Calculated properties

At the TASK level, interstitial H near the interface of SiO2 on the polar faces of Al0.25Ga0.75N (2.4 Å into the amorphous SiO2 from interface 1, the metal face, (0001), of Al0.25Ga0.75N against SiO2, bonded to 1 O at charge +1, bonded to 1 Al + 1 Si at charge -1) (remark: one site in one model; shallow levels aren't counted; its depth differs with its charge) shows a stable charge state at the VBM of Al0.25Ga0.75N of 1 e and a stable charge state at the CBM of Al0.25Ga0.75N of -1 e. According to PBEsol ΔSCF on r2SCAN+rVV10 geometries, an Al atom (bonded to 2 C and Cl, and to O of the surface) of intact adsorbed AlMe2Cl on low quartz SiO2(10-10) with 7.6 vicinal hydroxyls per nm² (coverage 0.76 per nm²) (remark: its lab check passed, but had no case like this; its calibration, in a metal, may not carry over) has an Al 2p3/2 binding energy (referenced to the vacuum level of the adsorbate-free surface, calibrated to one measured line) of 78.91 eV. According to collision-limit rate theory on r2SCAN-D4//ωB97X-D3(BJ), the gas-phase reaction Ti(CH3O)3Br + CH3OH → Ti(CH3O)4 + HBr (remark: the same calculation in ωB97M-V missed its lab check on rates; no saddle was found, and the real rate may be far lower; a second search found a slower path, over a saddle) has a log10 of an upper limit on the rate constant (cm³ molecule⁻¹ s⁻¹) at 100 °C in the high-pressure limit of -15.0, a log10 of an upper limit on the rate constant (cm³ molecule⁻¹ s⁻¹) at 200 °C in the high-pressure limit of -14.0, a log10 of an upper limit on the rate constant (cm³ molecule⁻¹ s⁻¹) at 300 °C in the high-pressure limit of -13.3 and a log10 of an upper limit on the rate constant (cm³ molecule⁻¹ s⁻¹) at 400 °C in the high-pressure limit of -12.8. At the HSE06 on r2SCAN geometries level, an O atom (bonded to 3 In and 1 Ga; 2.86 Å from the defect) at an O vacancy holding two H (charge +2; as one H on metal and a hydroxyl; the missing O was bonded to 2 In and 1 Ga; nearest metals In at 2.0 Å, In at 2.1 Å, Ga at 2.8 Å, Ga at 3.0 Å and Ga at 3.4 Å) in amorphous In-Ga-Zn-O (In:Ga:Zn = 3:2:1) (remark: such values missed their lab check; a learned potential made the glass) shows an oxygen-17 quadrupolar coupling C_Q of 3.91 MHz. At the RPBE//r2SCAN+rVV10 level, OH-covered m-ZrO2(001) with 7.5 nm⁻² bridge-bonded OH, after one-for-one Cl-for-OH exchange of 0.9 OH nm⁻² (1.07 nm² cell) shows an E_vac(modified) − E_vac(unmodified), each relative to the potential deep in the slab of 0.33 eV. At the r2SCAN level, a Zn atom (bonded to 4 O and 1 H; to 4 O without the defect; 1.77 Å from the defect) at an O vacancy holding two H (charge 0; as two H on metals; the missing O was bonded to 4 Zn; nearest metals Zn at 2.0 Å, Zn at 2.1 Å, Zn at 2.4 Å, Zn at 2.8 Å and Zn at 2.9 Å) in a-Ga-Zn-O (cation ratio Ga:Zn = 1:5) (remark: not checked against measurements; a learned potential made the glass; includes a lasting rearrangement of the glass; with the core hole its sign may differ) shows an initial-state contribution to the Zn 1s binding energy shift from the average over Zn atoms in the defect-free film of 0.28 eV and a Zn 1s binding energy shift in the initial-state approximation, relative to the same atom without the defect of -0.27 eV. According to HSE06 ΔSCF, an In atom (bonded to 5 O at 2.00 to 2.47 Å and 1 S at 2.60 Å; bonded to the added S; 0.3 Å into the amorphous SiO2 from the interface) at an O vacancy with added S (charge 0; 0.7 Å into the amorphous InGaZnO4 from the interface) in a stack of SiO2 on InGaZnO4 (both amorphous) (remark: atoms' shifts narrowly missed their lab check; one small model of the interface) has an In 3d core-level shift relative to the same atom in the defect-free structure of -0.05 eV. According to r2SCAN+rVV10, a free-standing (100) slab of polar orthorhombic (Pca21) HfO2 with 6 cation layers (polar axis c, 1×2 cell, bare, doped with 1 N for O and 1 F for O per 51 Å² cell, dopants in the middle layers) (remark: not checked against measurements; the doped film is only metastable; the k-mesh can miss a band edge) has an E_vac − E_VBM at the surface with the higher E_vac of 7.66 eV, an ionization potential (IP) at the face with the lower vacuum level of 7.54 eV, an electron affinity Eea of the termination with the higher vacuum energy of 3.50 eV, an electron affinity (EA) on the lower-vacuum-level side of 3.38 eV and a calculated Eg (counting any surface states) of 4.16 eV. According to HSE06, the C–Zr complex (C(N)–Zr(Al)) in wurtzite AlN (charge -1, spin 1/2, about Cs symmetry, nucleus: N with 4 Al at 1.89 to 1.91 Å, 3.52 Å from the atom with the most spin) (remark: rough, as it's sensitive to the k-mesh) has a ¹⁴N isotropic hyperfine coupling constant of 4.42 MHz and a nitrogen-14 anisotropic hyperfine parameter (A∥ − a)/2 of 0.23 MHz. According to HSE06, an O vacancy near the interface of orthorhombic HfO2(100) on amorphous SiO2 (4.5 Å into the orthorhombic HfO2 from interface 1, at a site bonded to 3 Hf) (remark: one site in one model; this method missed its lab check) has a vertical level for charge +1 → 0 above the VBM of orthorhombic HfO2 of 5.22 eV, an energy gained by relaxing the defect in charge state 0 from the geometry of charge state +1 of 1.00 eV, a vertical level for charge 0 → +1 above the VBM of orthorhombic HfO2 of 3.15 eV, an energy gained by relaxing the defect in charge state +1 from the geometry of charge state 0 of 1.07 eV and a configuration-coordinate difference ΔQ between the +1 and 0 charge states of 3.9 amu^½ Å. According to HSE06-D3(BJ)//r2SCAN+rVV10, the reaction Sn* + 4 F* + 2 THF(g) → Sn vacancy + SnF4(THF)2(g) at a top Sn atom (originally bonded to 5 O and 1 F) on surface-fluorinated rutile-type SnO2(110) with an areal F density of 9.3 nm⁻² (1.29 nm² cell) (remark: not checked against measurements; sensitive to the slab's thickness) has an overall reaction energy per atom removed of 3.88 eV. According to r2SCAN on HSE06 geometries, a substitutional vanadium impurity at the Si site in β-Si3N4 (charge 0, spin 1/2, about Cs symmetry, nucleus: N with 3 Si at 1.73 to 1.74 Å, 4.22 Å from the atom with the most spin, mean of 2 alike) (remark: in a test radical the isotropic part was over 25% off the all-electron value) has a ¹⁴N isotropic hyperfine coupling constant of 0.94 MHz and a nitrogen-14 anisotropic hyperfine parameter (A∥ − a)/2 of 0.13 MHz. According to collision-limit rate theory on CCSD(T)//ωB97X-D3(BJ), the gas-phase protolysis TiH3Cl + H2 → TiH4 + HCl (remark: the same calculation in ωB97M-V missed its lab check on rates; no saddle was found, and the real rate may be far lower) has a log10 of an upper limit on the rate constant (cm³ molecule⁻¹ s⁻¹) at 100 °C in the high-pressure limit of -38.3, a log10 of an upper limit on the rate constant (cm³ molecule⁻¹ s⁻¹) at 200 °C in the high-pressure limit of -32.1, a log10 of an upper limit on the rate constant (cm³ molecule⁻¹ s⁻¹) at 300 °C in the high-pressure limit of -28.0 and a log10 of an upper limit on the rate constant (cm³ molecule⁻¹ s⁻¹) at 400 °C in the high-pressure limit of -25.1. According to RPBE, an adsorbed Al monomer on compressively strained Rh(111) (3%, biaxial) (remark: the same calculation in r2SCAN+rVV10 missed its lab check on metal adatoms) has an adsorption energy relative to the free atom (negative = bound) of -3.808 eV. According to rev-vdW-DF2, the reaction Zr(MeCp)* → Zr(cyclo[C(CH2)CHCHCHCH])* + H* on Al-terminated D023-ZrAl3(110) (remark: this method puts whole depositions too far uphill) has a reaction energy E_rxn, non-interacting separate adsorbates of 0.27 eV. At the r2SCAN+rVV10//rev-vdW-DF2 level, H transfer to the surface (SiH3N(CH3)2* → SiH2N(CH3)2* + H*) on the Si-terminated (112) slab of tetragonal WSi2 with a preadsorbed Br layer of 6.4 atoms nm⁻² (1.24 nm² cell) (remark: the same calculation in rev-vdW-DF2 missed its lab check on clean surfaces' barriers; the layer has a lower arrangement that the search missed; the surface itself rearranges; the layer rearranges into a higher form than its reference, and a lower one may exist; DFT didn't follow the whole path) shows an ETS − E(gas-phase reactant) of 0.47 eV. At the HSE06 on r2SCAN geometries level, an O atom (bonded to 3 Ga; 3.08 Å from the defect) (the higher in coupling of 2 such) at an O vacancy holding one H (charge +1; as H on metal; the missing O was bonded to 3 Ga; nearest metals Ga at 1.6 Å, Ga at 2.8 Å, Ga at 3.0 Å, Ga at 3.1 Å and Ga at 3.3 Å) in amorphous Ga2O3 (remark: such values missed their lab check; a learned potential made the glass) shows an oxygen-17 quadrupolar coupling C_Q of 6.68 MHz. According to PBE0-D3(BJ)//ωB97X-D3(BJ), the product complex formed when MoF6 is protonolyzed by CH3C(O)OH in the gas phase to Mo(CH3C(O)O)F5 and HF (singlet) (remark: not checked against measurements) has an enthalpy relative to the separated reactants at 298 K of 4.8 kJ/mol. According to HSE06 on r2SCAN geometries, a Ga atom (neighbours O at 1.83, 1.85 and 1.87 Å; H at 1.61 Å; nearest metal Ga at 3.09 Å; 1.61 Å from the defect) at an O vacancy holding one H (charge 0; as H on metal; the missing O was bonded to 3 Ga; nearest metals Ga at 2.0 Å, Ga at 2.0 Å, Ga at 2.1 Å, Ga at 3.2 Å and Ga at 3.4 Å) in a-Ga-Zn-O (cation ratio Ga:Zn = 5:1) (remark: not checked against measurements; a learned potential made the glass; it may ionize in a larger cell; this method's Ga and In couplings were 30 to 70% too small in two measured radicals; the isotropic part lacks core polarization; this form is never the stable one in HSE06) has a ⁶⁹Ga isotropic hyperfine coupling constant of 243 MHz, a ⁶⁹Ga principal HFCC (smallest in magnitude) of 234 MHz, a principal ⁶⁹Ga HFCC (middle in magnitude) of 235 MHz and a principal value of A(⁶⁹Ga) with the largest magnitude of 262 MHz. At the r2SCAN+rVV10 level, a lone Rh ad-atom on W(100) (remark: the slab's magnetism may be an artefact) shows a nearest-neighbor W distance at the lowest-energy site of 2.58 Å, an adatom height at the lowest-energy site, relative to the outermost atom of the clean surface of 1.25 Å, a Bader charge at the preferred adsorption site of -0.92 e and a Hirshfeld spin moment (absolute value) of the adsorbed atom at its global-minimum adsorption site of 0.00 Bohr magnetons. According to rev-vdW-DF2, CH2* on Ru(0001) with C5H5 preadsorbed at 1.9 nm⁻² (1.59 nm² cell) has a smallest bond length between C of the adsorbate and Ru of the surface of 2.06 Å, a smallest bond length between H of the adsorbate and Ru of the surface of 1.82 Å and a maximum C-H bond length within the adsorbate of 1.22 Å. At the CCSD(T)//ωB97X-D3(BJ) level, the gas-phase dissociation Ni(MeCp)H → NiH + MeCp (remark: not checked against measurements) shows a bond cleavage energy at 0 K of 3.11 eV. According to HSE06 on r2SCAN+rVV10 geometries, sphalerite-structure AlN:(In,Gd) with 4.17 at.% In and 4.17 at.% Gd relative to all cations (stress-free, one quasi-random Al44In2Gd2N48 cell) (remark: not checked against measurements) has a relative energy with respect to the wurtzite phase of 52.6 meV per formula unit. According to r2SCAN with a full core hole, an O atom (neighbours Ga at 1.83 Å (which has 4 O), In at 2.13 Å (5 O), In at 2.16 Å (5 O)) in amorphous In-Ga-Zn oxide (In:Ga:Zn = 2:1:1) (defect-free, quenched sample 7, 1 eV broadening, energy scale calibrated to ZnO's measured peak) (remark: not checked against measurements; a learned potential made the glass) has a peak absorption cross section at the oxygen K edge (1st peak out of 4) of 1.03 Mb, a maximum cross-section σ_max of O K-edge absorption peak 2 of 4 of 1.02 Mb, an O K-edge XANES intensity at the top of peak 3 of 4 (as a cross section) of 0.78 Mb and a cross section at the 4th of 4 maxima in the O K-edge XANES of 0.44 Mb.